Formula	Symmetry	Case	Functional	Remark	Result
o-hafnium oxide	#29	Y-C pair (Y_Hf–C_O), q = 0, 4-coordinate O site, point group C1	RPBE at r2SCAN's lattice	-	d(C–O) at the defect 1.466 Å
hydroxylated m-ZrO₂(001) with 7.5 bridging OH per nm²	-	etch step HBr(g) → Br (on 1 Zr) + H (on 1 O) (HBr splitting its H-Br bond, starting over Zr and O), 1.07 nm² surface cell	HSE06-D3(BJ)//r2SCAN+rVV10	-	computed HOMO–LUMO gap of the thin slab before the step, including surface states 5.52 eV; pre-reaction highest occupied energy level of the slab with respect to vacuum -7.86 eV; LUMO level of the slab before the etch step (E_vac = 0) -2.35 eV; computed energy gap Eg of the thin slab with its surface states after reaction, before product desorption 4.69 eV
GaAs(110) (initially clean) + 6.7 HCl(ads) per nm²	-	removal of one surface atom as GaCl(g), 1.35 nm² surface cell	RPBE//r2SCAN+rVV10	not checked against measurements; a rebuilt layer, which a real surface needn't reach; an upper bound	minimum removal energy over the sites sampled, any ligands coming from the surface 0.98 eV
Si₂H₆ adsorbed on the CO-precovered Si-terminated Mo₃Si(110) surface (3.0 CO/nm²)	-	surface cell area 1.35 nm²	rev-vdW-DF2	an adsorbate has partly split	net adsorbate charge (Bader partitioning of the electron density) -0.49 e; work function change upon adsorption, ΔΦ -0.10 eV; highest harmonic vibrational frequency of the adsorbate 2118 1/cm
the gas-phase dissociative ionization e⁻ + MnCp(CO)(NCMe) → MnCp(CO) + MeCN⁺ + 2 e⁻	-	NCMe: acetonitrile	ωB97M-V//ωB97X-D3(BJ)	not checked against measurements; a ground state's spin is unsure	reaction threshold energy from thermochemistry at 0 K 12.41 eV
a-InGaO (In:Ga = 2:1)	-	O atom (bonded to 2 In and 1 Ga at 1.84 to 2.14 Å), quenched sample no. 7, free of defects	LAK on r2SCAN geometries	such values missed their lab check; a learned potential made the glass	¹⁷O NMR quadrupolar coupling parameter C_Q 5.20 MHz
gas-phase reaction IrF₆ + CH₃SH → Ir(CH₃S)F₅ + HF	-	-	transition-state theory with Eckart tunneling on r2SCAN-D4//ωB97X-D3(BJ)	the same calculation in ωB97M-V missed its lab check on rates; one step's saddle wasn't found in DFT; needs a change of spin, so may be far slower; strong spin-orbit coupling is left out	log10 of the high-pressure-limit rate constant (cm³ molecule⁻¹ s⁻¹) at 100 °C on the quartet surface -20.4; log10 of the high-pressure-limit rate constant (cm³ molecule⁻¹ s⁻¹) at 200 °C on the quartet surface -18.7; log10 of the high-pressure-limit rate constant (cm³ molecule⁻¹ s⁻¹) at 300 °C on the quartet surface -17.6; log10 of the high-pressure-limit rate constant (cm³ molecule⁻¹ s⁻¹) at 400 °C on the quartet surface -16.8
cubic Y2O3	Ia-3	Ge on Y's site next to N on O's site, charge -1, spin 1/2, on the Y site with 6 O at a mean 2.28 Å, about C1 symmetry, nucleus: Y with 5 O at 2.24 to 2.35 Å and 1 N at 2.30 Å, 3.64 Å from the atom with the most spin	r2SCAN on HSE06 geometries	this charge is never the stable one; the isotropic part lacks core polarization	isotropic hyperfine constant a of yttrium-89 -15.7 MHz; anisotropic ⁸⁹Y hyperfine parameter b (A∥ = a + 2b) -1.06 MHz
amorphous Ga₂O₃ (a-Ga₂O₃)	-	Ga atom (bonded to 5 O; 3.48 Å from the defect) at an O vacancy with one H 2.5 Å away (charge -1; as H on metal; the missing O was bonded to 3 Ga; the metals nearest to the vacant site are Ga at 1.1 Å, Ga at 1.6 Å, Ga at 2.5 Å, Ga at 3.1 Å and Ga at 3.4 Å)	LAK on r2SCAN geometries	such values missed their lab check; a learned potential made the glass; metals trap two of the electrons	⁷¹Ga quadrupole coupling C_Q (eQV_zz/h) 13.9 MHz
amorphous In-Ga-Zn oxide (In:Ga:Zn = 1:3:6)	-	Ga atom (neighbours O at 1.80, 1.81, 1.85 and 1.86 Å; nearest metal Zn at 2.97 Å; 2.17 Å from the defect) at interstitial H (charge +1; as a hydroxyl; nearest metals Ga at 2.2 Å, Zn at 2.3 Å, Zn at 2.3 Å, Zn at 2.7 Å and Zn at 2.8 Å)	r2SCAN ΔSCF	not checked against measurements; a learned potential made the glass; includes a lasting rearrangement of the glass; without the cell's charged background, about 0.2 eV higher per unit of positive charge	core-electron binding energy shift ΔCEBE of Ga 2p from the Ga mean in the defect-free film 0.06 eV
As dangling bond backed by one each of As, Ga and In, with an O atom added, near the interface of Al₂O₃ on As-terminated In₀.₅Ga₀.₅As(001)	-	d = 0.9 Å into In₀.₅Ga₀.₅As, interface 1: upper As-term. In₀.₅Ga₀.₅As(001)/Al₂O₃	HISS	one site in one model; the site was built around H, so may be tight; a lower structure may be missing; the passivant doesn't stay bonded at the defect; the defect moves or rebonds away from this site; not checked against measurements	Eb vs. free O atom (EF = Ec of In₀.₅Ga₀.₅As, > 0 if bound) 6.01 eV
amorphous indium gallium zinc oxide with an atomic ratio of In:Ga:Zn = 1:3:2	-	Zn atom (bonded to 4 O; 3.37 Å from the defect) at an O vacancy holding one H (charge +1; as H on metal; the missing O was bonded to 2 Ga and 2 Zn; nearest metals Zn at 1.7 Å, Ga at 1.9 Å, Ga at 2.3 Å, Zn at 2.4 Å and Ga at 3.4 Å)	r²SCAN	such values missed their lab check; a learned potential made the glass; the sign means little, as η is near 1	electric quadrupole interaction constant C_Q(⁶⁷Zn) 25.0 MHz; EFG asymmetry parameter η 0.98
yttrium- and hydrogen-doped tetragonal HfO₂ (space group P42/nmc) with Y on 6.25% of the cation sites and H on 3.12% of the anion sites	-	stress-free, Hf₃₀Y₂O₆₂H₂ SQS supercell, one configuration	r2SCAN+rVV10	not checked against measurements	average ion-clamped dielectric constant ε∞ 4.75
the aqueous cleavage of the Si-N bond of Si(OSiH3)3-NHSiH3 (a cluster model of silicon oxynitride) by F⁻ with NH4⁺	-	3 further explicit waters, etchant at 1 mol/L, its parts already together, associative path	r2SCAN-D4/SMD//B3LYP-D4	this method missed its lab check; ωB97M-V's Si-N barriers are far below those from measured etch rates	ΔG‡(25 °C, largest rise from reactants or any earlier minimum) 48.4 kJ mol⁻¹; log₁₀(k_TST/s⁻¹) per bond (25 °C, [preassociated etchant] = 1 M) 4.3
amorphous Si₃N₄ terminated with 4.3 F atoms and 4.3 NH groups per nm²	-	etch step ClF3(g) → ClF2 (on a further N) + F (on the site's own Si), with none of the surface's bonds parted (the first reaction of ClF3 near the Si-N back bond of (*N)SiF3; once the site has reacted with 2 HF), before the step the site Si has bonds of 1.57, 1.58 and 1.58 (to F) and 1.67 Å (to N), 1.16 nm² slab cell	r2SCAN+rVV10	one patch of a glass that a learned potential made; one site of one small amorphous model; the surface is metastable, as it has a lower form	computed HOMO–LUMO gap of the thin slab before the step, including surface states 4.21 eV; computed transition-state bandgap of the thin slab with surface states 2.42 eV
reaction Rh(MeCp)(chd)* + O* → Rh(cyclo[CH2CHCHCHCHCH])(MeCp)* + OH* on Rh(211) precovered with 7.9 O per nm²	-	1.78 nm² cell, chd: 1,3-cyclohexadiene	RPBE//rev-vdW-DF2	the layer rearranges into a higher form than its reference, and a lower one may exist; an adsorbate's ring lies on the surface, and has nearly left its metal	activation barrier with respect to the separately adsorbed reactants 1.18 eV